Computed values

compound  symmetry  functional  density [g/cm³]  energy above competing phases [meV/atom]  cohesive energy [eV/atom]  states at Fermi level [per eV per atom]
Mg2Pd5Cu  P4/mmm, tetragonal  DFT-r2SCAN  9.05  24  3.93  0.61